{"compound": "HfO6Pb2Ti", "space_group": "Pmm2, orthorhombic", "system": "neutral Hf on the Ti site, 40-atom supercell, elemental reference states", "method": "PBEsol", "remark": "doubtful", "ΔEf [eV]": -0.84}
{"compound": "gamma-Ni2O4Si", "system": "neutral Si monovacancy, 28-atom supercell, elemental reference states", "method": "PBE", "ΔEf [eV]": 7.35}
{"compound": "Ba2O6TiZr", "space_group": "Fm-3m, cubic", "system": "neutral O monovacancy, 30-atom supercell, elemental reference states", "method": "MACE-MPA-0 (machine-learned potential)", "ΔEf [eV]": 5.45}
{"compound": "AgAuF4", "space_group": "I4/mcm, tetragonal", "system": "neutral Ag on the Au site, 24-atom supercell, elemental reference states", "method": "SevenNet-l3i5 (machine-learned potential)", "ΔEf [eV]": 0.08}
{"compound": "Mg2GeO4", "space_group": "Fd-3m", "system": "neutral Ge vacancy, 28-atom cell, from the pure elements", "method": "BLYP+D3", "remark": "doubtful: it includes the strain energy of another functional's geometry", "ΔEf [eV]": 12.16}
{"compound": "C8Si7Sn", "space_group": "Pm, monoclinic", "system": "neutral Si monovacancy (site 4 of 7), 32-atom supercell, elemental reference states", "method": "PBE", "ΔEf [eV]": 6.61}
{"compound": "Li2BaSi", "space_group": "Pmmn", "system": "neutral Ba interstitial, 32-atom cell, from the pure elements", "method": "PBE", "ΔEf [eV]": 2.19}
{"compound": "W2MoN3", "space_group": "P-6m2", "system": "neutral B interstitial, under +2% of biaxial strain in the (0001) plane, 24-atom cell, from the pure elements", "method": "r²SCAN+SOC", "remark": "doubtful: it includes the strain energy of another functional's geometry", "ΔEf [eV]": 1.46}
{"compound": "MoSe4Te4W3", "space_group": "Pm, monoclinic", "system": "neutral Te monovacancy (site 1 of 4), 24-atom supercell, elemental reference states", "method": "rev-vdW-DF2", "ΔEf [eV]": 2.64}
{"compound": "L12 AlFe3", "space_group": "Pm-3m", "system": "neutral Fe vacancy, 32-atom cell, Fe-rich", "method": "PBEsol", "ΔEf [eV]": 1.92}
{"compound": "CGe", "space_group": "Imm2, orthorhombic", "system": "neutral H in an interstitial position, Ge-rich case, periodic cell with 30 atoms", "method": "SevenNet-l3i5 (machine-learned potential)", "ΔEf [eV]": -0.01}
{"compound": "PbSi3C3Sn", "system": "neutral Sn-on-Pb antisite in a sheet, 32-atom cell, from the pure elements", "method": "MACE-MPA-0 (machine-learned potential)", "ΔEf [eV]": -0.35}